{"formula": "MFM capacitor at V = 0 (film: Pca21 Hf0.5Zr0.5O2 (001), both electrodes: TaN (111) with Ta termination)", "case": "8 cation planes thick, ordered alloy, rock-salt TaN strained to fit the film, abrupt single-domain model, polarization counted from cubic fluorite, with 1/2 O added and 1/2 H added for each outermost cation at its top interface, polarized away from the top interface", "xc": "r²SCAN+rVV10", "remark": "not checked against measurements; an electrode reconstructed", "zero-field surface-normal polarization of the local structure at mid-thickness (cubic fluorite taken as P = 0) [μC/cm2]": 67.8, "electric displacement D at the film center [μC/cm2]": 71.7, "through-thickness strain in the middle of the film relative to bulk strained to the same in-plane lattice [%]": -0.5}
{"formula": "W/o-ZrO2/W stack in short circuit ((001)-oriented Pca2_1 film, (110)-oriented metal)", "case": "t = 10 cation planes, W (bcc) strained to film, abrupt, single-domain, P relative to Fm-3m fluorite", "xc": "r²SCAN+rVV10", "remark": "not checked against measurements", "zero-field surface-normal polarization of the local structure at mid-thickness (cubic fluorite taken as P = 0) [μC/cm2]": 56.6, "electric displacement D at the film center [μC/cm2]": 57.3, "through-thickness strain in the middle of the film relative to bulk strained to the same in-plane lattice [%]": -0.2, "bulk value of the average out-of-plane cation–anion polar shift [Å]": 0.29}
{"formula": "Mo/o-HfO2/Mo stack in short circuit ((001)-oriented Pca2_1 film, (110)-oriented metal)", "case": "8 cation planes thick, bcc Mo strained to fit the film, abrupt single-domain model, polarization counted from cubic fluorite, with 1/2 O added for each outermost cation at its top interface, polarized away from the top interface", "xc": "r²SCAN+rVV10", "remark": "not checked against measurements", "zero-field surface-normal polarization of the local structure at mid-thickness (cubic fluorite taken as P = 0) [μC/cm2]": 59.5, "electric displacement D at the film center [μC/cm2]": 61.1, "through-thickness strain in the middle of the film relative to bulk strained to the same in-plane lattice [%]": -0.3, "bulk value of the average out-of-plane cation–anion polar shift [Å]": 0.29}
{"formula": "a shorted capacitor of polar (Pca21) HfO2 (111) between Ni(111) electrodes", "case": "6 cation planes thick, fcc Ni strained to fit the film, abrupt single-domain model, polarization counted from cubic fluorite", "xc": "r²SCAN+rVV10", "remark": "not checked against measurements", "zero-field surface-normal polarization of the local structure at mid-thickness (cubic fluorite taken as P = 0) [μC/cm2]": 32.1, "electric displacement D at the film center [μC/cm2]": 32.4, "through-thickness strain in the middle of the film relative to bulk strained to the same in-plane lattice [%]": 0.0, "bulk value of the average out-of-plane cation–anion polar shift [Å]": 0.17}